According to DFT (r2SCAN), a neutral Se vacancy in SrZn(SeO3)2 (P21/c) (site 4e at 0.47 0.5 0.72, Se-rich) (remark: ends as another defect, in which one O atom has moved into the empty site) has a formation energy E$_f$ of 4.8 eV.